Calculated properties

DFT (r2SCAN) gives CoPd2IrGe8 (C2) a shortest distance from Ir to its first shell of neighbours of 2.575 Å and a longest distance from Ir to its first shell of neighbours of 2.751 Å.
hybrid DFT (HSE06) predicts that monoclinic iridium gold sulfide (IrAuS4) (P2/m) has a shortest distance from Ir to its first shell of neighbours of 2.364 Å and a longest distance from Ir to its first shell of neighbours of 2.366 Å.